First-principles data

Crystal	Symmetry	System	lab value	Functional	Remark	Calculated smallest direct gap [eV]
orthorhombic Sn₂PbS₂Se	Cmc2₁	-	-	HSE06 hybrid DFT	-	0.527
monoclinic GaInTe₃	C2	-	-	MS1	-	0.671
(001) monoclinic AlGa₂InO₆ surface	C2/c	10.4 Å film	-	GGA-PBEsol	-	1.627
triclinic AlCdCl₄	P-1	ultrathin sheet, 1 layer	-	rev-vdW-DF2	-	3.306
(001) orthorhombic CdTe surface	Pnma	15.3 Å film	bulk CdTe (F-43m): band gap = 1.45 eV (298 K)	HSE06 hybrid DFT	-	1.911
(110) monoclinic Bi₂Ge₂O₇ surface	C2/m	17.0 Å film	-	EV93	-	2.615
(100) orthorhombic CuSbTe surface	Pnma	12.8 Å film	-	DFT-LDA	doubtful: the gap is so narrow that the bands may be crossed or inverted	0.177
(010) monoclinic HgAg₂GeS₃Se surface	Cm	11.9 Å film	-	r2SCAN meta-GGA	-	1.232